Calculations on the point defect Re_Ti in C11b Ti₂Pd (site fraction 1/18) with PBEsol yield an energy of substitution of 1.05 eV.
Calculations on Hf₆PtTe₂ [P6̄2m] with PBEsol yield a density of states within about 0.2 eV of the Fermi energy of 0.532 states/eV per atom, a G_Hill of 58.88 GPa, a polycrystalline Young's modulus (Hill) of 155.0 GPa, an elastic tensor component C11 of 220.4 GPa, an elastic tensor component C12 of 103.1 GPa and an elastic tensor component C13 of 107.2 GPa.